Simulation summary

| Compound | System | Theory | Remark | BDE(0 K) [eV] |
|---|---|---|---|---|
| reaction BOF2(g) → BOF(g) + F(g) | - | PBE0-D3(BJ)//ωB97X-D3(BJ) | not checked against measurements | 3.22 |
| gas-phase dissociation SiF2(NHMe) → SiF2 + NHMe | - | PBE0-D3(BJ)//ωB97X-D3(BJ) | not checked against measurements | 2.36 |
| gas-phase dissociation TeH(NMe2) → Te(NMe2) + H | - | CCSD(T)//ωB97X-D3(BJ) | not checked against measurements | 2.55 |
| the gas-phase dissociation Si(tBu)F2 → SiF2 + tBu | - | PBE0-D3(BJ)//ωB97X-D3(BJ) | not checked against measurements | 1.47 |
| the gas-phase dissociation SiHFI → SiHI + F | - | r2SCAN-D4//ωB97X-D3(BJ) | not checked against measurements | 5.29 |
| gas-phase dissociation GeMeEt → GeMe + C2H5 | - | ωB97M-V//ωB97X-D3(BJ) | not checked against measurements | 2.55 |
| gas-phase dissociation NEt3 → NEt2 + C2H5 | parent molecule: triethylamine | CCSD(T)//ωB97X-D3(BJ) | not checked against measurements | 3.18 |
| reaction CuO2(g) → CuO(g) + O(g) | - | B2GP-PLYP-D3(BJ)//ωB97X-D3(BJ) | not checked against measurements; the double hybrid and the other functionals disagree; a ground state's spin is unsure | 1.70 |
| gas-phase dissociation GaCl2(OSiMe3) → GaCl2 + OSiMe3 | - | B2GP-PLYP-D3(BJ)//ωB97X-D3(BJ) | not checked against measurements | 4.58 |
| reaction BH2(CO)(g) → BH(CO)(g) + H(g) | - | CCSD(T)//ωB97X-D3(BJ) | not checked against measurements | 3.89 |
| the gas-phase dissociation EtCOMe → CH3CH2C(O)CH2 + H | parent molecule: 2-butanone | CCSD(T)//ωB97X-D3(BJ) | not checked against measurements | 4.10 |
| the gas-phase dissociation POBr3 → POBr2 + Br | - | B2GP-PLYP-D3(BJ)//ωB97X-D3(BJ) | not checked against measurements | 2.78 |
| the gas-phase dissociation Co(allyl)(CO)3 → Co(allyl)(CO)2 + CO | - | ωB97M-V//ωB97X-D3(BJ) | not checked against measurements | 0.87 |
| gas-phase dissociation ZnMe2(SMe2) → ZnMe(SMe2) + CH3 | - | ωB97M-V//ωB97X-D3(BJ) | not checked against measurements | 3.20 |
| gas-phase dissociation MeNHNH2 → N2H3 + CH3 | parent molecule: methylhydrazine | B2GP-PLYP-D3(BJ)//ωB97X-D3(BJ) | not checked against measurements | 2.66 |
| gas-phase dissociation Ru(cod)(CO)2 → Ru(cod)(CO) + CO | cod: 1,5-cyclooctadiene | B2GP-PLYP-D3(BJ)//ωB97X-D3(BJ) | not checked against measurements | 1.90 |